DFT results

We ran r2SCAN+rVV10 on layered hexagonal GaN co-doped with 8.33 cat% Mg and 8.33 cat% Ti, held flat (stress-free, one quasi-random Ga40Mg4Ti4N48 cell) and found that its V/N_cation is 22.22 Å³ and its lattice constant ratio (c/a) is 1.379.
When cubic PtCu₃ [Pm3̄m, cubic] (r2SCAN structure) is calculated with r2SCAN + Boltzmann transport with a constant relaxation time (remark: this method missed its lab check on Hall coefficients for a constant mean free path; the mean Hall coefficient's sign depends on the scattering that is assumed), the ordinary Hall effect (OHE) coefficient at 295 K (weak field, negative for electrons) is -0.483 ×10⁻¹⁰ m³/C.
When a Ga atom (bonded to 4 O; 3.74 Å from the defect) (the higher in coupling of 2 such) at an O vacancy (charge 0; the missing O was bonded to 3 Ga; nearest metals Ga at 1.4 Å, Ga at 1.7 Å, Ga at 2.1 Å, Ga at 3.5 Å and Ga at 3.5 Å) in a-InGaZnO (In:Ga:Zn = 1:3:2) is calculated with LAK on r2SCAN geometries (remark: such values missed their lab check; a learned potential made the glass), the nuclear quadrupole coupling constant C_Q of ⁷¹Ga is 15.1 MHz.
We ran LAK with a full core hole on r2SCAN geometries on an O atom (neighbours Ga at 1.80 Å (which has 4 O), Zn at 1.92 Å (4 O), In at 2.08 Å (5 O)) in a-InGaZnO (In:Ga:Zn = 1:1:2) (defect-free, quenched sample 2, 1 eV broadening, energy scale calibrated to ZnO's measured peak) (remark: not checked against measurements; a learned potential made the glass) and found that its O K-edge XANES peak cross-section (only peak) is 1.25 Mb.
We ran DFT-PBEsol on polar orthorhombic (Pca21) ZrO2 with Al on 3.12% of the cation sites and Ta on 3.12% of the cation sites (stress-free, one quasi-random Zr30AlTaO64 cell, uniform polarization reversal through the tetragonal structure) (remark: not checked against measurements) and found that its ΔE_sw (switching barrier) is 31.7 meV per formula unit, its ΔE between final and initial polarization states, E_final − E_initial, with dopants kept on their original sites is 0.0 meV per formula unit and its spontaneous polarization P_s (half the switched charge along c) is 51.8 μC/cm².
We ran rev-vdW-DF2 on the reaction SiHCl* → SiH* + Cl* on Ru(0001) (remark: this method missed its lab check; the barrier may be far too high, as the path may not begin at the reactant's lowest pose) and found that its transition-state energy relative to the adsorbed reactant is 0.34 eV.
When the aqueous conversion of [Ag(NH2OH)2(H2O)]⁺ (T-shaped, singlet, ligand bound by 2 amine N, protonated at O on N ×2) to [Ag(NH2OH)2]⁺ (linear, singlet, ligand bound by 2 amine N, protonated at O on N ×2) (balanced by liquid water; ligand, in any protonation state: hydroxylamine) is calculated with ωB97M-V/SMD//B3LYP-D4 with no outer waters (remark: not checked against measurements), the ΔG° at 25 °C is -1.8 kJ/mol.
When the reaction GeH4 → GeH3* + H* (with the H going to the surface's N or O, opening one of the surface's Si-N bonds) on a-Si₂N₂O surface with 1.7 NH₂ nm⁻², 3.4 OH nm⁻² and 3.4 NH nm⁻² (1.18 nm² cell, gas at 10 Pa) is calculated with transition-state theory on HSE06-D3(BJ)//r2SCAN+rVV10 (remark: r2SCAN+rVV10 missed its lab check on sticking probabilities; an unconfirmed saddle; its edge-sharing tetrahedra may be unusually reactive; one patch of a glass that a learned potential made; the product can fall back, so it assumes a further step that takes 1 s; the slab has a lower form; with estimated vibrations), the log10 of the site-normalised net rate (s⁻¹) at 150 °C, parallel reactions not considered is -15.5, the log10 of the site-normalised net rate (s⁻¹) at 250 °C, parallel reactions not considered is -12.3, the log10 of the site-normalised net rate (s⁻¹) at 350 °C, parallel reactions not considered is -10.7 and the log10 of the site-normalised net rate (s⁻¹) at 450 °C, parallel reactions not considered is -10.8.